First-principles data

| Compound | Space group | System | Functional | Defect formation energy [eV] |
|---|---|---|---|---|
| GeSSe | C2, monoclinic | neutral Li interstitial, supercell size: 36 atoms, reference: pure elements | PBEsol | -1.05 |